Calculated properties

| crystal | system | functional | remark | result |
|---|---|---|---|---|
| gaseous Se(vinyl)⁺ | singlet, rearranged, cation of: vinylselenium | ωB97X-D3(BJ) | a ground state's spin is unsure | minimum interatomic separation between Se and C 1.734 angstrom |
| gaseous SeMe(tBu) | - | PBE0-D3(BJ) | - | d_min(Se-C), central atom to ligand 1.939 angstrom; d_max(Se-C), center to ligand 1.982 angstrom; IAO atomic charge at the Se centre 0.10 e; QTAIM charge on the central Se 0.13 e |
| gaseous SeEt2⁻ | doublet, in loosely held pieces, anion of: diethylselenium | ωB97X-D3(BJ) | the ion is at best metastable | minimum interatomic separation between Se and C 1.965 angstrom |